Calculated properties

formula  space group  case  functional  remark  result
gaseous ZnEt2(NCMe)  -  name: (acetonitrile)diethylzinc  binary-encounter-Bethe (BEB) theory on G0W0 levels//ωB97X-D3(BJ)  not checked against measurements  electron-impact total ionization cross section (TICS) at 10 eV 0.479 Å²; electron-impact total ionization cross section (TICS) at 12 eV 1.23 Å²; electron-impact total ionization cross section (TICS) at 15 eV 3.58 Å²; electron-impact total ionization cross section (TICS) at 20 eV 8.29 Å²; electron-impact total ionization cross section (TICS) at 30 eV 15.3 Å²; electron-impact total ionization cross section (TICS) at 50 eV 21.1 Å²
dissociation of adsorbed AlH(CH3)2 into Al(CH3)2* and H* on Al-terminated NiAl(100)  -  -  harmonic transition-state theory on RPBE//rev-vdW-DF2  -  log10 k_fwd (s⁻¹) at 200 °C 9.4; log10 k_fwd (s⁻¹) at 300 °C 10.1; log10 k_fwd (s⁻¹) at 400 °C 10.6; log10 k_b (s⁻¹ per site, unit coverages) at 300 °C 8.1; log10 of the reaction probability per gas-surface collision at 300 °C 0.0
diamond-cubic Ge  Fd-3m  C on Ge's site next to interstitial F, at the measured lattice, charge -1, C2v symmetry, local vibrational mode: the 3rd highest of 3  r²SCAN  the cell may be too small  harmonic vibrational wavenumber 493 1/cm; ω_harm (64-site cell, 1 k-point) 475 1/cm; harmonic frequency with ¹³C substituted for ¹²C at the defect C atom 475 1/cm
bixbyite In2O3  -  Mo replacing In, charge +2, spin 1/2, on the In site with 6 O at a mean 2.19 Å, about C2 symmetry, nucleus: In with 6 O at 2.11 to 2.29 Å, 3.39 Å from the atom with the most spin, mean of 2 alike  DD-PBE0 on HSE06 geometries  the isotropic part lacks core polarization  ¹¹⁵In isotropic hyperfine constant 204 MHz; ¹¹⁵In dipolar hyperfine coupling T (A∥ = A_iso + 2T) 5.25 MHz
a-SiOCN (11 at.% H, Si40O40N18C10H14 supercell)  -  reaction Si-N + HBr → Si-Br + H-N of one molecule with one Si-N bond, at one 1.75 Å bond picked for a low transition state and for a low product, with the attacked Si bonded to 2 O and 2 N, and the leaving N to 3 Si at angles of 125° and 126° to the bond, before the molecule comes  r2SCAN+rVV10  the glass is a bond-switching model  net Bader charge of the silicon atom under attack 3.18 e; Bader charge of the leaving nitrogen -2.29 e
Sr-substituted polar orthorhombic HfO2 with Sr on 6.25% of cation sites and 3.12% of the O sites vacant to compensate it  -  clamped to the polar phase's (111) plane at -2% biaxial strain, in its own lowest orientation, one quasi-random Hf30Sr2O62 cell  r2SCAN+rVV10  not checked against measurements  pseudocubic lattice parameter, shortest axis 4.992 Å; intermediate pseudocubic lattice constant 5.071 Å; longest pseudocubic lattice constant 5.220 Å
clean (1-102)-oriented α-Al2O3 surface  -  C atom (bonded to 2 H, C and S) of intact adsorbed EtSH, coverage 0.82 per nm²  PBEsol ΔSCF on r2SCAN+rVV10 geometries  not checked against measurements; at best metastable, as a reacted form is lower  C 1s binding energy shift referenced to C bonded to 2 H, C and S in gaseous ethanethiol -0.25 eV
NbB2  P6/mmm  Cl migration by the interstitial mechanism, in the slowest direction, within the (001) plane  PBEsol + harmonic transition-state theory on rescaled r2SCAN geometries and vibrations  not checked against measurements; the real crystal is probably full of vacancies, unlike this ideal one; the small cell strains the interstitial, raising its energy; the small cell strains the saddle, raising its energy; most of the impurity would be trapped at vacancies, so a measured diffusivity would be lower  log₁₀ D (D in m²/s) at 100 °C -18.7; log₁₀ D (D in m²/s) at 400 °C -13.1; log₁₀ D (D in m²/s) at 800 °C -10.5; diffusion E_a (local Arrhenius slope, 400 °C) 0.93 eV; log₁₀ of the diffusivity prefactor in m²/s at 400 °C -6.2
AlI3* + NiCl2* → AlClI3* + NiCl* on Ni2Al3(10-11) (Al termination)  -  -  optB88-vdW//rev-vdW-DF2  the same calculation in rev-vdW-DF2 missed its lab check; further bonds break past the saddle  E_a relative to separately adsorbed reactants 1.08 eV
amorphous SiO2 between Ru(0001) electrodes with 1.1 more O per nm²  -  O atom (bonded to 1 Si at 1.57 Å and 1 La at 2.19 Å with an angle of 148°; bonded to the added La; 3.7 Å into the amorphous SiO2 from the electrode's outer plane) at La on Si's site (2.8 Å into the amorphous SiO2 from the electrode's outer plane) in a stack  LAK ΔSCF on r2SCAN geometries  atoms' shifts narrowly missed their lab check; one small model of the interface; the oxide's binding energies are probably too high  O 1s BE (vs. E_F, calibrated to one measured line) 530.26 eV
Mo(N(CH3)2)4 adsorbed on Si-terminated tetragonal MoSi2(112) precovered with 4.8 H per nm²  -  1.65 nm² cell  rev-vdW-DF2  -  net adsorbate charge (Bader partitioning of the electron density) -0.52 e; adsorption-induced work function change -1.37 eV; highest harmonic wavenumber of the adsorbate 3064 1/cm
zinc blende SiGe  F-43m  Ag replacing Si, an ordered alloy, charge 0, spin 1/2, about Cs symmetry, nucleus: Ge with 3 Si at 2.35 to 2.40 Å and 1 Ag at 2.51 Å, 4.02 Å from the atom with the most spin  HSE06  not the lowest state that a search found; not HSE06's ground state; may be spin-contaminated; sensitive to the k-mesh; rough, as it's sensitive to the k-mesh; the isotropic part lacks core polarization  germanium-73 hyperfine tensor eigenvalue closest to zero 36.5 MHz; ⁷³Ge A-tensor principal component (second largest in magnitude) 36.6 MHz; principal component of A(⁷³Ge) with the largest absolute value 78.3 MHz
hexagonal La2O3  P-3m1  N-Si pair (N(O)–Si(La)), charge +2, on the O site with 4 La at 2.37 to 2.45 Å, atom: N with 1 O at 1.54 Å, 1 Si at 1.77 Å and 2 La at 2.61 to 2.66 Å, part of the defect  r2SCAN ΔSCF  such values missed their lab check  N 1s core-level binding energy shift relative to substitutional N on the O site in charge state -1 3.46 eV; initial-state contribution to the N 1s core-level shift relative to substitutional N on the O site in charge state -1 2.74 eV; core-hole screening contribution to the N 1s binding-energy shift with respect to substitutional N_O with charge -1 0.72 eV
a-HfO2 (6.7 OH/nm²)  -  surface O atom (bonded to 2 H and Hf; donating an H bond to Cl, donating an H bond to O; 0.1 Å below the adsorbate-free surface's top heavy atom) beside intact adsorbed SiCl2, coverage 0.84 per nm²  r2SCAN ΔSCF on r2SCAN+rVV10 geometries  its lab check passed, but had no case like this; one small patch, and a learned potential made the glass; a bond of the surface opens  E_B(O 1s) (adsorbate-free surface E_vac = 0, calibrated to one experimental line) 537.83 eV; ΔE_B(O 1s) relative to the substrate line 3.48 eV; O 1s XPS shift due to initial-state effects, measured from the substrate's own peak 1.76 eV; final-state component of the O 1s CLS (referenced to the substrate line) 1.72 eV
bare 4H-SiC(11-20)  -  Si atom (in SiH3; bonded to 3 H, and to C of the surface) of reacted SiH4 (split into SiH3 (on C) and H (on Si)), coverage 0.93 per nm²  r2SCAN ΔSCF on r2SCAN+rVV10 geometries  its lab check passed, but had no case like this; other products may be lower  E_B(Si 2p3/2) (adsorbate-free surface E_vac = 0, calibrated to one experimental line) 106.50 eV; ΔE_B(Si 2p3/2) relative to the substrate line 0.96 eV; Si 2p3/2 XPS shift due to initial-state effects, measured from the substrate's own peak 0.65 eV; final-state component of the Si 2p3/2 CLS (referenced to the substrate line) 0.31 eV
zircon-type HfSiO4  -  Ti-vacancy pair (Ti(Hf)–V(O)), charge -1, spin 1/2, about Cs symmetry, nucleus: Si with 3 O at 1.68 to 1.69 Å, 3.37 Å from the atom with the most spin  HSE06  the isotropic part lacks core polarization  ²⁹Si principal hyperfine coupling constant (smallest in magnitude) 35.9 MHz; ²⁹Si principal hyperfine coupling constant (intermediate in magnitude) 35.9 MHz; silicon-29 hyperfine interaction along the principal axis of strongest coupling 39.3 MHz
Cr-substituted GaN in the layered hexagonal phase, kept flat, with Cr at 25% cation-site occupancy  -  stress-free, one quasi-random Ga36Cr12N48 cell  LDA  not checked against measurements; a structure has almost no gap, so the k-mesh may be too coarse; an electronic state is unsure  energy relative to the wurtzite phase 301.3 meV per formula unit
P_In near the Al2O3/In-terminated InP(001) interface  -  0.4 Å into the InP from interface 1, the upper cation-terminated (001) face of InP against Al2O3, at a site bonded to 3 O + 2 P  HSE06  one site in one model  total spin magnetization in charge state -2 0.00 μ_B; nearest-neighbour distance of the P atom (P–O), q = -2 1.735 Å; IAO-based partial atomic charge on P at total charge -2 0.42 e
Mg diffusion along the Σ5 (310)[001] symmetric tilt grain boundary in fcc Cu  -  -  r²SCAN  this method missed its lab check; may depend on the cell's width  Mg interstitial/interstitialcy migration energy, [001] direction 1.43 eV
aqueous Si(OSiH3)(OH)2-OSiH3 + F⁻ reaction (Si–O cleavage, SiO2 cluster model)  -  6 further explicit waters, etchant at 1 mol/L, associative path  ωB97M-V/C-PCM//B3LYP-D4  this method missed its lab check  largest free energy barrier at 25 °C measured from the reactants or any preceding minimum 53.3 kJ/mol; per-bond log10 TST rate (rate in s⁻¹) for 1 M etchant at T = 25 °C 3.5
SiH2Cl2 adsorbed on Si-terminated PtSi(011) (axes b < a < c) precovered with 17.7 Pt per nm²  -  1.58 nm² cell  rev-vdW-DF2  an adsorbed state may be short-lived; it may split as it lands  minimum adsorbate–surface Cl–Pt distance 2.79 Å; maximum Cl-Si bond length within the adsorbate 2.08 Å; maximum Si-H bond length within the adsorbate 1.51 Å
amorphous InGaZnO4 with 6.9 OH per nm²  -  reaction O-Zr(C5H5)(NMe2)2* + H2O → O-Zr(C5H5)(NMe2)(OH)* + HNMe2 (co-reactant's ligand exchange; following O-H* + ZrCp(NMe2)3 → O-Zr(C5H5)(NMe2)2* + HNMe2; the grafted Zr is bonded to two O of the surface), 1.16 nm² cell  transition-state theory on r2SCAN+rVV10  this method missed its lab check on barriers; a higher saddle may lie on the way; a lower path may exist; one patch of a glass that a learned potential made; the products lie above the transition state; the saddle may be that of another motion  log₁₀ of the rate of crossing the barrier from the gas, per free site, in s⁻¹, at p = 1 Torr and T = 200 °C 3.5; log₁₀ of the rate of crossing the barrier from the gas, per free site, in s⁻¹, at p = 1 Torr and T = 300 °C 3.4; log₁₀ of the rate of crossing the barrier from the gas, per free site, in s⁻¹, at p = 1 Torr and T = 400 °C 3.3; common logarithm of the rate constant in s⁻¹ for the adsorbed reactant to cross the barrier at 100 °C 2.4; common logarithm of the rate constant in s⁻¹ for the adsorbed reactant to cross the barrier at 200 °C 4.7; common logarithm of the rate constant in s⁻¹ for the adsorbed reactant to cross the barrier at 300 °C 6.3
amorphous Sc2O3 network  -  one Kr atom, at one cell's bottleneck, in a ring of 5 Sc and 5 O atoms, centred 1.16 Å from the nearest atom of the undisturbed glass, closest contact Kr to O 2.52 Å  r2SCAN+rVV10  a learned potential made the glass; bonds of the glass change; a lower path may be missing  jump length across the barrier 3.2 Å; maximum net displacement of a glass atom in the jump over the barrier 0.6 Å; single-jump E_a from the less stable side (coarser settings) 0.37 eV; single-hop migration barrier from the deeper site (coarser settings) 1.32 eV
Sc diffusing along the (11-22)[1-100] STGB of hcp Ru  -  -  r²SCAN  this method missed its lab check  segregation energy relative to the most stable site in bulk Ru (negative = favourable) -0.53 eV
free-standing (111) slab of polar orthorhombic (Pca21) HfO2 with 6 cation layers  -  polar axis c, 1×2 cell, with 2 × (OH⁻ added on the positive face and H⁺ added on the negative face), doped with 2 Y for Hf and 1 O vacancy per 90 Å² cell, dopants in the outermost cation layer at the polarization's negative face  r2SCAN on r2SCAN+rVV10 geometries  the same calculation in r2SCAN+rVV10 missed its lab check  segregation energy relative to the middle of the film (negative = favorable) -1.306 eV per Y
amorphous In-Ga oxide (In:Ga = 1:5)  -  Ga atom (bonded to 5 O at 1.83 to 2.18 Å), defect-free, quenched sample 3  LAK on r2SCAN geometries  such values missed their lab check; a learned potential made the glass  ⁷¹Ga quadrupolar coupling constant C_Q -20.1 MHz
Ir(hfac)(CO)2 adsorbed on Ir(211) precovered with 5.5 O per nm²  -  1.82 nm² cell, hfac: hexafluoroacetylacetonate  optB88-vdW//rev-vdW-DF2  the same calculation in rev-vdW-DF2 missed its lab check on clean surfaces; the layer rearranges into a higher form than its reference, and a lower one may exist; an adsorbed state may be short-lived; the search may have missed a lower arrangement of the layer  coverage-induced change in adsorption energy from the clean surface (positive if weaker) 2.49 eV
a-InGaZnO (In:Ga:Zn = 3:1:1)  -  Zn atom (neighbours O at 2.04, 2.05, 2.05 and 2.27 Å; H at 1.92 Å; nearest metal In at 3.13 Å; 1.92 Å from the defect) at interstitial H (charge -1; as H on metal; nearest metals Zn at 1.9 Å, In at 1.9 Å, In at 2.1 Å, In at 3.1 Å and In at 3.2 Å)  r2SCAN ΔSCF  not checked against measurements; a learned potential made the glass; usually not the lowest form at this charge; includes a lasting rearrangement of the glass; without the cell's charged background, about 0.2 eV higher per unit of positive charge  Zn 2p binding energy relative to the average for zinc in the defect-free film 0.30 eV
Pt(111) + ¼ ML O (fcc hollow, 2×2)  -  etch step HCl(g) → Cl (on 1 Pt) + H (on 1 O) (HCl splitting its H-Cl bond, starting over Pt and O), 1.07 nm² cell  RPBE//r2SCAN+rVV10  not checked against measurements; its electronic state is in doubt  activation barrier relative to the adsorbed state 0.16 eV; apparent activation barrier relative to the separated reactants 0.34 eV; transition-state energy relative to the final state, E_TS − E_FS 0.66 eV; max_(i<j) (E_j − E_i) along the reaction path 0.34 eV
cubic CeO2  Fm-3m  fluorite-type structure, in tension along [100], other stresses relaxed  r²SCAN  not checked against measurements; run without spin, though a magnetic state lies lower at the highest stress; approximate; only a few wavevectors were tested  true stress at the onset of the first instability (soft phonon mode) 16.8 GPa; critical engineering tensile strain ε_c for the first lattice instability 5.7 %
an extra V atom in amorphous Ta50Si20N30  -  relaxed from the largest voids, mean over sites  RPBE on r2SCAN geometries  the same calculation in r2SCAN missed its lab check; a learned potential made the glass; an estimate, as the glass settled further at some sites; single hops understate the barrier to diffusion  E_sol at the saddle point of the easiest hop, referenced to bulk V 1.04 eV
wurtzite AlN  -  Ge-Li pair (Ge(Al)–Li(Al)), charge -1, atom: N with 1 Ge at 1.82 Å, 2 Al at 1.85 Å and 1 Li at 2.06 Å, 1.8 Å from the defect  PBEsol ΔSCF on r2SCAN geometries  such values missed their lab check  ΔE_B(N 1s) relative to the perfect crystal -0.66 eV